Computed values

Task: estimate the PET-MAD-S 1.6 (machine-learned potential) result for InW3 (Fm-3m, #225).
Answer: formation energy per atom 0.59 eV per atom

Task: estimate the DFT-PBEsol result for Nb2Cd3Sb4 (P-43m, #215).
Answer: formation energy per atom 0.30 eV per atom